Simulation summary

compound & symmetry & case & theory & remark & electron effective mass [m_e] \\
\hline
C$_{28}$H$_{32}$CdO$_{9}$ & C2 & at a pressure of 3 GPa & r²SCAN+rVV10 & - & 2.58 \\
vacancy-ordered double perovskite Rb2PtCl6 & Fm-3m, cubic & under biaxial strain of +0.5% in the (001) plane & r2SCAN meta-GGA & doubtful & 0.76 \\
Yb4P2O & I4/mmm & - & r2SCAN meta-GGA & - & 0.23 \\
BAlN$_{2}$ & Pca2$_{1}$ & +1.5% (001) biaxial strain & r2SCAN meta-GGA & - & 0.68 \\
urea (CH$_{4}$N$_{2}$O) & P$\bar{4}$2$_{1}$m & at a pressure of 1 GPa & GLLB-SC & - & 2.67 \\
C$_{14}$H$_{16}$Cl$_{2}$N$_{2}$O$_{6}$ & P$\bar{1}$ & -1.2% (100) biaxial strain & HSE06+D3(BJ) & doubtful & 8.81 \\
potassium iridium selenide (KIrSe$_{2}$) & P$\bar{3}$m1 & - & GAM & - & 0.37 \\
BaLaCuS$_{2}$Se & Cmcm & - & vdW-DF2 & - & 0.79 \\